compound & symmetry & method & result \\
\hline
MgRh2P & Pnma & r²SCAN & ΔE$_{f}$ -0.79 eV per atom \\
LaBaLiBr$_{6}$ & P-31c & r2SCAN+rVV10 shifted to the HSE06 gap & long-wavelength refractive index 1.77; electronic contribution to the dielectric constant 3.13; refractive index at 589 nm 1.80; Δn (long-wavelength limit) 0.017; birefringence at a wavelength of 589 nm 0.019; Abbe number (ν$_{d}$) 34 \\
V$_{2}$RhSrO$_{8}$ & P-3m1 & HSE & theoretical bandgap 0.64 eV \\
NaTi2I6 & C2 & r2SCAN+U+rVV10 & Ti 3d electron count per atom (filled states) 2.6; centroid of the occupied Ti 3d PDOS (E$_{VBM}$ = 0) -1.84 eV; I 5p electron count per atom (filled states) 5.4; centroid of the occupied I 5p PDOS (E$_{VBM}$ = 0) -2.82 eV \\
(NH4)2HAsO4 & P21/c & r2SCAN+rVV10 & As 4p electron count per atom (filled states) 1.2; centroid of the occupied As 4p PDOS (E$_{VBM}$ = 0) -3.90 eV; O 2p electron count per atom (filled states) 5.0; centroid of the occupied O 2p PDOS (E$_{VBM}$ = 0) -1.73 eV \\
BiSc$_{6}$P$_{2}$Te$_{3}$ & C2/m & r²SCAN & ratio of absorption cross-section to particle volume for a small sphere suspended in water at wavelengths of 400 to 700 nm 12 μm²/μm³; ratio of absorption cross-section to particle volume for a small sphere suspended in water at wavelengths of 700 to 1350 nm 8.1 μm²/μm³ \\
Y2TeSe & R3m & r2SCAN+rVV10 & distance between the nearest yttrium and selenium atoms 2.81 Å; distance between the nearest yttrium and tellurium atoms 3.11 Å \\
tetragonal spinel Cr$_{2}$FeO$_{4}$ & - & r2SCAN+U & Fe 3d electron count per atom (filled states) 6.2; centroid of the occupied Fe 3d PDOS (E$_{VBM}$ = 0) -3.60 eV; Cr 3d electron count per atom (filled states) 4.1; centroid of the occupied Cr 3d PDOS (E$_{VBM}$ = 0) -2.98 eV; O 2p electron count per atom (filled states) 5.1; centroid of the occupied O 2p PDOS (E$_{VBM}$ = 0) -4.61 eV \\
C$_{8}$H$_{16}$N$_{4}$O$_{5}$ & P2$_{1}$ & r2SCAN+rVV10 & VB1–VB2 splitting 0.17 eV \\
GaTeSe$_{2}$ & P1 & r2SCAN+rVV10 shifted to the HSE06 gap & long-wavelength refractive index 2.95; electronic contribution to the dielectric constant 8.68; refractive index at 589 nm 3.38; Δn (long-wavelength limit) 0.568; birefringence at a wavelength of 589 nm 0.889; lowest photon energy with direct absorption coefficient α$_{dir}$ ≥ 1 μm⁻¹ 1.67 eV \\
ZnPd$_{2}$Y$_{7}$ & P4/mbm & r²SCAN & DOS at E$_{F}$ 1.15 per eV per atom \\
CuNiCo & P3m1 & r²SCAN & Im ε$_{inter}$ at ħω = 0.5 eV 115; Im ε$_{inter}$ at ħω = 0.75 eV 83; Im ε$_{inter}$ at ħω = 1 eV 56; Im ε$_{inter}$ at ħω = 1.25 eV 39; Im ε$_{inter}$ at ħω = 1.5 eV 34; Im ε$_{inter}$ at ħω = 2 eV 22 \\